First-principles data

When Ag diffusion along the Σ3 (112)[1-10] symmetric tilt grain boundary in bcc Mo is calculated with r²SCAN (remark: this method missed its lab check), the migration barrier of the pair of substitutional Ag and a vacancy on Mo sites (along [1-10]) is 1.63 eV and the migration barrier of the pair of substitutional Ag and a vacancy on Mo sites (along [11-1]) is 1.46 eV.
When the band of the bend of OH bonded to Si (the highest in wavenumber of 3 such; one mode per cell) at the reacting site before the step Zr-O-H* + HfCl4 → Zr-O-HfCl3* + HCl (earlier: ZrCl4 binds at O-H and loses Cl as HCl, then H2O replaces the grafted group's Cl with OH, releasing HCl (three times)) on α-cristobalite SiO2(101) surface with 4.9 single silanol groups per nm² (1.6 nm² cell) is calculated with r2SCAN+rVV10 (remark: such values missed their lab check in r2SCAN+rVV10), the harmonic wavenumber is 1086 cm-1 and the harmonic wavenumber with D in place of H is 809 cm-1.
When N migration at Ru(10-10) (toward the bulk) (the most weakly bound atom of an adsorbed layer of 4.3 N atoms/nm² (3 per cell), with the others left on the surface, from its most stable site up to 2.15 Å deep to that 2.15 to 4.3 Å deep) is calculated with RPBE + harmonic transition-state theory on rescaled rev-vdW-DF2 geometries and vibrations (remark: not checked against measurements), the log10 of the rate constant in s⁻¹ (200 °C) is -9.3, the log10 of the rate constant in s⁻¹ (300 °C) is -5.4 and the log10 of the rate constant in s⁻¹ (400 °C) is -2.7.
When a Cl atom (in AlCl2; bonded to Al) of reacted AlCl3 (split into AlCl2 (on Hf and O) and Cl (on Hf)) on hydroxylated monoclinic HfO2(001) surface (7.6 bridging OH/nm²) (coverage 0.95 per nm²) is calculated with PBEsol ΔSCF on r2SCAN+rVV10 geometries (remark: not checked against measurements; other products may be lower), the core-level Cl 2p3/2 binding-energy shift (relative to Cl bonded to Al in gaseous AlCl3) is -2.91 eV.
We ran HSE06 on the V(Al)-Ga(Al) complex in aluminum nitride (net spin 2 μB at charge -1 and 1 μB at charge -2) (remark: such values missed their lab check) and found that its relaxation energy (charge -1, from the geometry of charge -2) is 0.66 eV, its Huang Rhys factor (charge -1, from the geometry of charge -2) is 10, its effective phonon energy (charge -1, along the -1/-2 configuration coordinate) is 54 meV, its relaxation energy (charge -2, from the geometry of charge -1) is 0.72 eV, its Huang Rhys factor (charge -2, from the geometry of charge -1) is 11 and its effective phonon energy (charge -2, along the -1/-2 configuration coordinate) is 58 meV.
We ran ωB97M-V/SMD//B3LYP-D4 on the aqueous cleavage of the Si-O bond of Si(OH)3-OSO2OH (a cluster model of SiO2 in sulfuric acid) by OH⁻ with N(CH3)4⁺ (3 further explicit waters, etchant at 1 mol/L, its parts already together, an alternative to the lowest path found, associative path) (remark: this method missed its lab check) and found that its Gibbs energy barrier at 25 °C (largest rise from the reactants or any minimum reached first) is 45.9 kJ/mol.
When one NH3 molecule in amorphous-phase Si4O5N2 (at one cell's bottleneck, in a ring of 8 Si, 3 N and 5 O atoms, centred 2.03 Å from the nearest atom of the undisturbed glass, closest contact H to O 1.94 Å) is calculated with transition-state theory on r2SCAN+rVV10 (remark: not checked against measurements; a learned potential made the glass; may hold only below about 10^-3 Pa; a lower path may be missing; uncertain by an order of magnitude or more; a real film may be far more permeable), the log10 of the permeability in mol/(m s Pa) (that cell's, dilute gas, 25 °C) is -42.6.
We ran DD-r2SCAN on Mn(Si) in sinoite (disilicon dinitride oxide) (net spin 3 μB at charge 0 and 4 μB at charge -1) (remark: such values missed their lab check) and found that its emission width at 0 K (electron capture at charge 0) is 0.67 eV and its emission width at 0 K (hole capture at charge -1) is 0.58 eV.
When the reaction O-H* + LaCp3 → O-La(C5H5)2* + CpH (first ligand exchange) on hydroxylated hexagonal La2O3(0001) surface with 10.0 OH/nm² (1.20 nm² cell) is calculated with r2SCAN+rVV10, the zero-point correction to the activation barrier (from the adsorbed state) is -0.11 eV, the zero-point correction to the transition-state energy (relative to the separated reactants) is -0.11 eV, the zero-point correction to the adsorption energy before reaction is 0.00 eV and the zero-point correction to the reaction energy (from the separated reactants to the separated products) is -0.02 eV.
When Ga on Si's site next to interstitial C in 4H-SiC in P63mc (4H polytype, charge -1, on the Si site with 4 C at 1.88 to 1.89 Å and the C site with 4 Si at 1.88 to 1.90 Å, atom: Ga with 5 C at 1.97 to 2.15 Å, part of the defect) is calculated with PBEsol ΔSCF on r2SCAN geometries (remark: such values missed their lab check, which had only other elements), the core-level Ga 2p binding-energy shift (relative to Ga on Si's site at charge -1) is 0.60 eV.
We ran LAK on r2SCAN geometries on an O atom (bonded to 2 Ga and 1 Zn; 3.48 Å from the defect) at an O vacancy holding one H (charge +1; as H on metal; the missing O was bonded to 2 Ga and 1 Zn; nearest metals Ga at 1.8 Å, Ga at 2.7 Å, Zn at 3.0 Å, Zn at 3.5 Å and Ga at 3.6 Å) in amorphous Ga-Zn-O with Ga:Zn = 1:1 (remark: such values missed their lab check; a learned potential made the glass) and found that its quadrupole coupling C_Q of ¹⁷O is 4.90 MHz.
We ran HSE06 on r2SCAN geometries on an O atom (bonded to 2 In and 1 Zn; 3.85 Å from the defect) at an O vacancy holding one H (charge +1; as H on metal; the missing O was bonded to 1 In and 3 Zn; nearest metals Zn at 1.7 Å, In at 1.9 Å, Zn at 2.2 Å, Zn at 2.7 Å and In at 3.3 Å) in amorphous In-Zn-O with In:Zn = 1:2 (remark: such values missed their lab check; a learned potential made the glass) and found that its quadrupole coupling C_Q of ¹⁷O is 4.92 MHz.
When vacancy-mediated Na diffusion in tantalum nitride in P-6m2 (on Ta's site, paired with a vacancy of Ta) is calculated with RPBE on r2SCAN geometries (remark: the same calculation in r2SCAN missed its lab check; a structure wasn't relaxed in its final electronic state), the activation energy of diffusion at a fixed vacancy concentration is 2.28 eV.
We ran LAK on r2SCAN geometries on an O atom (bonded to 2 In and 2 Ga; 2.43 Å from the defect) at an O vacancy holding two H (charge +2; as one H on metal and a hydroxyl; the missing O was bonded to 2 In and 2 Ga; nearest metals Ga at 1.7 Å, In at 2.3 Å, In at 2.4 Å, Ga at 2.6 Å and In at 3.5 Å) in amorphous In-Ga-Zn-O (In:Ga:Zn = 3:2:1) (remark: such values missed their lab check; a learned potential made the glass) and found that its quadrupole coupling C_Q of ¹⁷O is -2.05 MHz.
When an O atom (bonded to 2 In and 1 Ga; 3.51 Å from the defect) at interstitial H (charge -1; as a hydroxyl; nearest metals Ga at 2.5 Å, In at 2.6 Å, In at 2.7 Å, In at 3.0 Å and In at 3.2 Å) in amorphous In-Ga-Zn-O (In:Ga:Zn = 2:3:1) is calculated with r²SCAN (remark: such values missed their lab check; a learned potential made the glass; it may ionize in a larger cell; metals trap two of the electrons, and in HSE06 such forms are almost never as stable as charge +1), the quadrupole coupling C_Q of ¹⁷O is 5.36 MHz and the field-gradient asymmetry η is 0.31.
When Zn2SnO4 (P4122) with Sb on 6.25% of the Zn sites (1.5×10²¹ cm⁻³) (periodic array of neutral dopants, site beside 4 O, at the undoped r2SCAN lattice, site symmetry 2, no spin-orbit coupling) is calculated with LAK on r2SCAN geometries (remark: the same calculation in HSE06 missed its lab check), the calculated change in the band gap (undoped host with as many electrons in jellium) is -0.008 eV, the rise of the absorption edge (undoped host with as many electrons in jellium) is 1.353 eV, the optical effective mass (undoped host with as many electrons in jellium) is 0.465 m_e and the unscreened plasma energy (undoped host with as many electrons in jellium) is 2.14 eV.